Mg10AlIn3 (space group Cm) by r2SCAN meta-GGA (remark: doubtful: it includes the strain energy of another functional's geometry) -> mixing enthalpy with respect to C2/m Mg5In2 and C2/m Mg5Al2 -0.095 meV atom⁻¹